r2SCAN predicts that CaIr$_2$NbV (I$\bar{4}$m2) has a reflection dip wavelength λ$_{dip}$ of 410 nm and a R$_{min}$ at the reflectivity dip of 37 %.

r2SCAN predicts that B$_2$Rh$_2$Y (Fddd) has a reflection dip wavelength λ$_{dip}$ of 660 nm and a R$_{min}$ at the reflectivity dip of 40 %.

r2SCAN predicts that ScNi4Sb (F-43m) has a reflection dip wavelength λ$_{dip}$ of 670 nm and a R$_{min}$ at the reflectivity dip of 58 %.

r2SCAN+U gives Sr2NiNbO6 (I4/m) a reflection dip wavelength λ$_{dip}$ of 530 nm and a R$_{min}$ at the reflectivity dip of 11 %.

r2SCAN gives Ta$_5$W (P4/mmm) a reflection dip wavelength λ$_{dip}$ of 550 nm and a R$_{min}$ at the reflectivity dip of 44 %.

r2SCAN predicts that V2MoCr2 (R-3m) has a reflection dip wavelength λ$_{dip}$ of 430 nm and a R$_{min}$ at the reflectivity dip of 58 %.

r2SCAN gives PdAuZnGa (F-43m) a reflection dip wavelength λ$_{dip}$ of 560 nm and a R$_{min}$ at the reflectivity dip of 38 %.

r2SCAN gives Ca$_2$Cu$_4$Ge$_4$Y (Immm) a reflection dip wavelength λ$_{dip}$ of 520 nm and a R$_{min}$ at the reflectivity dip of 39 %.